Compound & Space group & System & experiment & Theory & Result \\
\hline
AlB2-type NbB$_2$ & - & (10$\bar{1}$0) biaxial strain, ε = +0.8% & unstrained NbB2 (AlB2 type, P6/mmm): band gap 0 eV (a metal, no gap) & HSE06 hybrid DFT & calculated E$_{gap}$ 0.0 eV \\
AlKSe$_2$ & No. 140 & - & - & DFT (PBEsol) & formation enthalpy -1.1 eV per atom \\
Zr$_3$SiSe & No. 63 & (001) biaxial strain, ε = +2.4% & - & HISS & V/N 21 A^3/atom \\
Al$_3$AsSb$_2$ & No. 156 & under an applied pressure of 1 GPa & - & DFT (PBEsol) & V/N 27 A^3/atom \\